DFT results

According to HISS, a Si vacancy near the interface of Si2N2O on Si(001) (5.0 Å into the Si from interface 2, at a site bonded to 4 Si) (remark: one site in one model; a nearby site is lower; a lower state of another sort isn't counted; the carrier is trapped on other atoms nearby; the same calculation in HSE06 missed its lab check) has a spacing of the (q/q−1) and (q+1/q) charge transition levels, U_eff = ε(q/q−1) − ε(q+1/q), at q = -1 of 0.60 eV.